Computed values

Crystal, Symmetry, System, Theory, Remark, Result, experimental value
orthorhombic Sr2IrO4 (distrontium iridium tetroxide), Pbam, -, DFT-r2SCAN, -, magnetic moment 0.00 Bohr magnetons per atom, "Sr2IrO4 (I41/acd): saturation moment per atom = 0.0071 μB (polycrystal, 5 K, weak ferromagnet, moment at 70 kOe, vibrating sample magnetometer)"
Ni3In2Se2 shandite, -, -, DFT-r2SCAN, -, atomic volume 17.2 Å3/atom, -
rhombohedral MgSn(BO3)2, R-3, -, r2SCAN+U, -, formation enthalpy -2.60 eV per atom, -
orthorhombic YBiGeO5, Pbca, -, DFT-r2SCAN, -, volumetric mass density 6.62 g/cm3; energy above the lowest-energy combination of other phases -29 meV atom⁻¹; atomisation energy per atom 5.46 eV per atom, -
trigonal Na3InCl6, -, -, DFT-HSE06, -, computed band-gap energy 5.36 eV, -
tetragonal FeCo3Al2, P4/mmm, (102) facet, DFT-r2SCAN, -, surface energy 2.59 J m-2, -
Pb3Te2Br2, C2/m, -, r2SCAN+rVV10, -, compression modulus 15 GPa, -
Ba3InAs3, Pnma, -, DFT-HSE06, -, computed minimum direct band gap 1.05 eV; bandgap calculated with spin–orbit coupling (SOC) 0.96 eV, -
monoclinic Ho4Pd3AgAs4, Pm, (013) facet, DFT-r2SCAN, -, surface energy 1.16 J m-2, -
alpha-hafnium, -, (11-20) facet, DFT-r2SCAN, -, surface energy 2.01 J m-2, -
monoclinic La2Ir2In, C2/c, (11-3) facet, DFT-r2SCAN, -, work function 3.11 eV, -
Mn5Si3-type Zr5Si3, P63/mcm, H_i defect, DFT-r2SCAN, -, binding energy (BE) of one additional H atom 0.57 eV; lattice volume expansion due to a single hydrogen interstitial -0.9 Å3; change in total magnetic moment of the cell on adding one H atom 0.00 μB, -
monoclinic Co4ZnGa11, P2/m, -, DFT-r2SCAN, -, atomic volume 15.2 Å3/atom, -
triclinic PdTe7Se32, P1, (110) facet, r2SCAN+rVV10, perhaps lowered by a distortion, surface energy 0.21 J m-2, -
rhombohedral HoSc2Fe9, R-3m, (11-26) facet, DFT-r2SCAN, -, surface energy 1.99 J m-2, -
ZnSb2O6, P42/mnm, -, "HSE06 with spin-orbit coupling where it matters, over all directions", -, electron effective mass 0.27 m₀, -
Co7Ni3, Amm2, -, DFT-r2SCAN, -, mean E_vac for a set of vacancies 1.70 eV, -
LaMg2ZnP3, P63/mmc, -, DFT-r2SCAN, -, atomic volume 22.7 Å3/atom, -
Hf2Co21B6, Fm-3m, -, DFT-r2SCAN, -, maximum local magnetic moment 2.13 μB; volume magnetization μ0M 1.10 T; magnitude of the spin polarisation P at the Fermi energy 61 %; min(E_non-FM) − EFM 20 meV per magnetic atom, -
orthorhombic Zr4GaC2, Cmcm, dilute N dopant, DFT-r2SCAN, -, solution energy of N on the C site -3.84 eV; C-site substitutional solution enthalpy of N at solute saturation 0.02 eV; volume change per N atom substituting for C -2.6 Å3, -
orthorhombic SrCaPb, Pnma, -, DFT-r2SCAN, -, magnetic moment 0.00 Bohr magnetons per atom, -
tetragonal ZnGa2SiAs4, I-42m, (102) facet, r2SCAN+rVV10, -, surface energy 0.90 J m-2, -
hexagonal Dy3Al, P63/mmc, -, DFT-r2SCAN, 4f moments left out, magnetic moment 0.00 Bohr magnetons per atom, -
trigonal ordered Li2Mg0.5Hg0.5, P-3m1, (20-21) facet, DFT-r2SCAN, -, surface energy 0.62 J m-2, -
Au4Tl3Sn4, Immm, (001) surface, DFT-r2SCAN, -, "molecular NH3 adsorption energy (DFT, r2SCAN) -0.41 eV", -
defect chalcopyrite zinc aluminum selenide, -, -, DD-r2SCANH with spin-orbit coupling, -, "smallest vertical gap relative to the band gap Eg, both from DD-r2SCANH 0.00 eV", -
orthorhombic Sc5As4Se, Immm, -, r2SCAN+rVV10, -, compression modulus 94 GPa, -
tetragonal CuGa3As2Te2, P-4m2, (114) facet, the study of adsorption in HSE06 (starting from r2SCAN's structures), -, ΔE_O* (HSE06) 1.15 eV; ΔE_S* (HSE06) 0.25 eV; difference in adsorption energies (O minus S) at the HSE06 level 0.901 eV, -
monoclinic Cs2PbTe3, C2/m, (10-1) facet, r2SCAN+rVV10, perhaps lowered by a distortion, surface energy 0.20 J m-2, -
monoclinic Mg16In7AlP8N32, Cm, -, r2SCANh, -, magnetic moment 0.00 Bohr magnetons per atom, -
RbCuTe2, P4/nmm, -, r2SCAN+rVV10, -, magnetic moment 0.00 Bohr magnetons per atom, -
Y7ScPd40Sn8, I4/mmm, -, DFT-r2SCAN, -, magnetic moment 0.00 Bohr magnetons per atom, -